Computed values

W replacing Ga, plus added H, near the interface of an amorphous Al₂O₃ layer on amorphous InGaZnO₄, within non-crystalline InGaZnO₄, 0.5 Å from interface no. 1; HISS (remark: one site in one model; includes a wider rearrangement of the stack; the passivant doesn't stay bonded at the defect; not checked against measurements); binding energy Eb referenced to an isolated H atom, positive for a bound state, with the defect charge unchanged at +3: 0.91 eV; binding energy of H relative to a free H atom (positive if bound), Fermi level at the VBM of amorphous InGaZnO₄: 5.05 eV; H binding energy with EF at midgap of a-InGaZnO₄ (free-atom reference, positive = bound): 3.28 eV; Eb(H) at EF = EC of a-InGaZnO₄ (vs. free H atom, Eb > 0 means bound): 1.50 eV
defect complex of an oxygen vacancy and an added hydrogen atom near the a-SiO₂/a-InGaZnO₄ heterointerface, within non-crystalline InGaZnO₄, 0.7 Å from interface no. 2; HISS (remark: one site in one model; not checked against measurements); binding energy Eb referenced to an isolated H atom, positive for a bound state, with the defect charge unchanged at +1: 3.16 eV
silicon dangling bond (three carbon neighbors) with added hydrogen near the interface between SiO₂ and the (11̄00) face of 4H-SiC, d = 0.4 Å into 4H-SiC from interface 2; r2SCAN meta-GGA (remark: one site in one model; a lower structure may be missing; the same calculation in HSE06 missed its lab check); binding energy with respect to free atomic hydrogen (positive when bound) for EF at the valence band edge of 4H-SiC: 1.85 eV; energy cost of removing the bound H as a free atom with EF at mid-gap of 4H-SiC: 3.15 eV; E_bind(H) (isolated-atom reference, exothermic positive, EF = E_CBM of 4H-SiC): 3.66 eV
defect complex of an oxygen vacancy and an added hydrogen atom near the a-Al₂O₃/a-InGaZn₄O₇ heterointerface, within non-crystalline InGaZn₄O₇, 6.4 Å from interface no. 1; r2SCAN meta-GGA (remark: one site in one model; the passivant doesn't stay bonded at the defect; includes a wider rearrangement of the stack; not checked against measurements); binding energy Eb referenced to an isolated H atom, positive for a bound state, with the defect charge unchanged at +1: 3.65 eV; Eb(H) at EF = EC of a-InGaZn₄O₇ (vs. free H atom, Eb > 0 means bound): 3.31 eV
defect complex of an oxygen vacancy and an added hydrogen atom near the a-Al₂O₃/a-InGa₃Zn₂O₈ heterointerface, within non-crystalline InGa₃Zn₂O₈, 0.3 Å from interface no. 1; HSE06 hybrid DFT (remark: one site in one model; not checked against measurements); binding energy Eb referenced to an isolated H atom, positive for a bound state, with the defect charge unchanged at +1: 3.01 eV
defect complex of an oxygen vacancy and an added hydrogen atom near the a-HfO₂/a-In₃GaZn₂O₈ heterointerface, within non-crystalline In₃GaZn₂O₈, 0.5 Å from interface no. 2; HSE06 hybrid DFT (remark: one site in one model; not checked against measurements); binding energy Eb referenced to an isolated H atom, positive for a bound state, with the defect charge unchanged at +1: 3.24 eV
SiO₂ on (001) silicon (model 3), Si dangling bond (backed by three Si, a model of the Pb1 centre) with added H near the interface, 1.1 Å from interface 1 on the Si side; HSE06 hybrid DFT (remark: one site in one model; a lower structure may be missing; this method missed its lab check); binding energy Eb referenced to an isolated H atom, positive for a bound state, with the defect charge unchanged at 0: 3.31 eV; binding energy Eb with respect to a free H atom (EF at the Si VBM, Eb > 0 if bound): 3.19 eV; binding energy Eb with respect to a free H atom (EF at Si mid-gap, Eb > 0 if bound): 3.31 eV; hydrogen binding energy referenced to the free atom for a Fermi level at the silicon conduction band edge (positive when bound): 3.27 eV
defect complex of an indium vacancy and an added hydrogen atom near the a-HfO₂/a-In₂O₃ heterointerface, within non-crystalline In₂O₃, 3.0 Å from interface no. 1; HSE06 hybrid DFT (remark: one site in one model; includes a wider rearrangement of the stack; not checked against measurements); binding energy Eb referenced to an isolated H atom, positive for a bound state, with the defect charge unchanged at +1: 3.96 eV; binding energy Eb referenced to an isolated H atom, positive for a bound state, with the defect charge unchanged at 0: 5.01 eV; binding energy Eb referenced to an isolated H atom, positive for a bound state, with the defect charge unchanged at -1: 5.49 eV; binding energy Eb referenced to an isolated H atom, positive for a bound state, with the defect charge unchanged at -2: 7.05 eV; binding energy of H relative to a free H atom (positive if bound), Fermi level at the VBM of amorphous In₂O₃: 5.99 eV; H binding energy with EF at midgap of a-In₂O₃ (free-atom reference, positive = bound): 4.78 eV
hydrogen-decorated oxygen vacancy close to the a-Al₂O₃/bixbyite-In₂O₃(001) interface, in bixbyite In₂O₃, 7.3 Å from interface 1; r2SCAN meta-GGA (remark: one site in one model; the passivant doesn't stay bonded at the defect; not checked against measurements); binding energy Eb referenced to an isolated H atom, positive for a bound state, with the defect charge unchanged at +2: 1.89 eV
defect complex of an oxygen vacancy and an added hydrogen atom near the a-Al₂O₃/a-In₃GaZn₂O₈ heterointerface, within non-crystalline Al₂O₃, 0.4 Å from interface no. 2; HSE06 hybrid DFT (remark: one site in one model; a nearby site is lower; a lower state of another sort isn't counted; includes a wider rearrangement of the stack; a lower structure may be missing; the passivant doesn't stay bonded at the defect; not checked against measurements); binding energy Eb referenced to an isolated H atom, positive for a bound state, with the defect charge unchanged at +2: 1.49 eV